Computed values

Ag3Sc2 (I4/mmm, no. 139) | SG4 | cell volume per atom 18.7 Å3/atom
HfS8TaV2 (P2/m, no. 10) | r2SCAN+D3(BJ) | cell volume per atom 19.4 Å3/atom
Be4Sn4P6BiSb (P1) | PBEsol (remark: doubtful: it relaxed to a cell whose proportions differ from the given one's by over 8%) | cell volume per atom 21.5 Å3/atom
NaSmTe2 (R-3m, no. 166) | PET-OMat-S (machine-learned potential) | cell volume per atom 33.3 Å3/atom